DFT results

A N_{i} center in elemental silicon (Si) (charge 0, spin 1/2, about Cs symmetry, nucleus: Si with 1 N at 1.77 Å and 3 Si at 2.33 to 2.46 Å, 3.01 Å from the atom with the most spin) was studied in PBEsol on HSE06 geometries (remark: the isotropic part lacks core polarization), where its A_iso(²⁹Si) equals -58.8 MHz and its anisotropic HF interaction constant b for ²⁹Si (defined by A∥ = a + 2b) equals -1.22 MHz. A Si_{i} center in beta-trisilicon tetranitride (charge +1, spin 1/2, about S6 symmetry, nucleus: Si with 6 N at 2.51 to 2.53 Å and 6 Si at 2.84 to 2.85 Å, part of the defect and with the most spin) was studied in PBEsol on HSE06 geometries (remark: the isotropic part lacks core polarization), where its A_iso(²⁹Si) equals 67.7 MHz and its anisotropic HF interaction constant b for ²⁹Si (defined by A∥ = a + 2b) equals -88.6 MHz. B on Si's site next to a vacancy of O in α-quartz SiO2 (space group P3221) (charge 0, spin 1/2, about C1 symmetry, nucleus: Si with 3 O at 1.62 to 1.63 Å, with the most spin) was studied in r2SCAN on HSE06 geometries (remark: the isotropic part lacks core polarization), where its A_iso(²⁹Si) equals -1169 MHz and its anisotropic HF interaction constant b for ²⁹Si (defined by A∥ = a + 2b) equals -56.9 MHz. Cl on C's site next to interstitial O in 4H-SiC (space group P63mc) (4H polytype, charge 0, spin 1/2, on the quasi-cubic site of C, about Cs symmetry, nucleus: Si with 3 C at 1.85 Å, 1 Cl at 2.21 Å and 2 Si at 2.59 Å, with the most spin) was studied in r2SCAN on HSE06 geometries (remark: the isotropic part lacks core polarization), where its A_iso(²⁹Si) equals -198 MHz and its anisotropic HF interaction constant b for ²⁹Si (defined by A∥ = a + 2b) equals -45.7 MHz. Within HSE06, an O_{N}-V_{N} pair in sinoite (disilicon dinitride oxide) (charge +1, spin 1/2, about C1 symmetry, nucleus: Si with 1 O at 1.61 Å and 2 N at 1.70 to 1.72 Å, with the most spin) (remark: this charge is never the stable one; the isotropic part lacks core polarization) is found to have an A_iso(²⁹Si) of -366 MHz and an anisotropic HF interaction constant b for ²⁹Si (defined by A∥ = a + 2b) of -33.4 MHz.